NiCl adsorbed on Ni(111) | rev-vdW-DF2 | shortest bond from adsorbate Ni to surface Ni 2.27 Å | shortest bond from adsorbate Cl to surface Ni 2.30 Å | Ni-Cl bond length within the adsorbate 2.17 Å
NiCp adsorbed on Al/Ni-terminated NiAl(110) precovered with 1.8 Ni(Cp) per nm², surface cell area 1.64 nm² | rev-vdW-DF2 | shortest bond from adsorbate Ni to surface Ni 2.40 Å | shortest bond from adsorbate Ni to surface Al 2.45 Å | longest Ni-C bond length within the adsorbate 2.13 Å | C-C bond length within the adsorbate 1.43 Å